SiH₃N(CH₃)₂* dissociation into SiH₂N(CH₃)₂* and H* on Si-terminated NbSi₂(101̄2) with 5.2 preadsorbed I atoms per nm², 1.53 nm² surface supercell by harmonic transition-state theory on optB88-vdW//rev-vdW-DF2 (remark: the same calculation in rev-vdW-DF2 missed its lab check on clean surfaces' barriers; the surface itself rearranges; the layer rearranges into a higher form than its reference, and a lower one may exist; any barrier to entering the layer is left out; no saddle, as the path falls straight to the products; may be too fast, as any rise to the separated fragments isn't counted) => log10 of the reactive uptake coefficient at 300 °C, excluding site blocking by the layer -1.1
zincblende SiGe, cadmium dopant on a silicon site (CdSi), an ordered alloy, charge -1, spin 1/2, about Cs symmetry, nucleus: Ge with 3 Si at 2.36 to 2.39 Å and 1 Cd at 2.52 Å, 4.14 Å from the atom with the most spin, mean of 2 alike by r²SCAN on HSE06 geometries (remark: sensitive to the k-mesh; the isotropic part lacks core polarization) => isotropic ⁷³Ge hyperfine constant -4.64 MHz, ⁷³Ge axial hyperfine parameter b (defined by A∥ = a + 2b) -2.03 MHz